DFT results

Crystal  System  Theory  Remark  Electronic adsorption energy ΔE$_{ads}$, exothermic negative [eV]
SiMe3(NMe2) adsorbed on bare β-Ga2O3(010)  coverage 0.73 per nm², intact  RPBE-D3//r²SCAN+rVV10  not checked against measurements; the surface is metastable, as it has a lower form  -1.65
HI adsorbed on fluorinated monoclinic HfO2(-111), with 18.3 F per nm²  coverage 0.76 per nm², intact  rev-vdW-DF2//r²SCAN+rVV10  not checked against measurements; the surface is metastable, as it has a lower form; a bond of the surface opens  -0.29